First-principles data

r2SCAN gives double perovskite NaBa2IO6 a mean on site force constant (Na) of 78 N/m, a mean on site force constant (Ba) of 92 N/m, a mean on site force constant (I) of 909 N/m and a mean on site force constant (O) of 202 N/m.

HSE06 gives Sr2AuSb (No. 225) an electronic permittivity of 18.8, a refractive index of 4.33, a birefringence of 0.000, a reflectance below the gap of 0.391 and an electronic polarisability of 24.6 Å³ per formula unit.

r2SCAN+U predicts that Mg2NiWO6 (No. 146) (at 600 K) has a frequency below which heat is carried (50%) of 61 cm-1 and a frequency below which heat is carried (90%) of 137 cm-1.

r2SCAN+rVV10 and r2SCAN predicts that BaCa2As2 (P-3m1) has a strongest infrared line of 199 cm-1, a strongest infrared line's intensity of 731 km/mol, a total infrared intensity of 1343 km/mol and a highest polar longitudinal frequency of 242 cm-1.

r2SCAN + SOC gives n-type carriers in InNbO4 (No. 12) a highest power factor over relaxation time (300 K) of 21 ×10¹⁰ W/(m K² s), a highest power factor over relaxation time (600 K) of 35 ×10¹⁰ W/(m K² s) and a highest power factor over relaxation time (900 K) of 38 ×10¹⁰ W/(m K² s).

r2SCAN and r2SCAN+rVV10 gives BiTeCl (No. 186) (remark: signs depend on the cell's orientation) an ions' part of the Pockels coefficient (r51) of -5.78 pm/V, an ions' part of the Pockels coefficient (r33) of 6.76 pm/V and an ions' part of the Pockels coefficient (r13) of 0.45 pm/V.

HSE06 + SOC gives n-type carriers in ZnIn2Se2S2 (No. 1) a Seebeck coefficient at 600 K (doping 1e+18 per cm³) of -372 μV/K, a Seebeck coefficient at 600 K (doping 1e+19 per cm³) of -186 μV/K and a Seebeck coefficient at 600 K (doping 1e+20 per cm³) of -59 μV/K.

r2SCAN + SOC gives electrons in HgCd3S4 (P-43m) a Seebeck coefficient at 300 K (doping 1e+18 per cm³) of -232 μV/K, a Seebeck coefficient at 300 K (doping 1e+19 per cm³) of -82 μV/K and a Seebeck coefficient at 300 K (doping 1e+20 per cm³) of -24 μV/K.